First-principles data

With PBEsol (partly with r²SCAN force constants) + T-matrix, we obtain for substitutional chromium on the carbon site in 4H-SiC (4H, C(k) site, q = 0, 2 unpaired spins, Cr relaxes off-site to a geometry resembling Cr_i–V_C) (remark: not checked against measurements; leaves out scattering by the defect's spin or reorientation; from a small supercell, whose images affect the defect strongly) a lowest resonance frequency of phonon scattering from scattering phase shifts, sharp and broad resonances alike of 5.0 THz.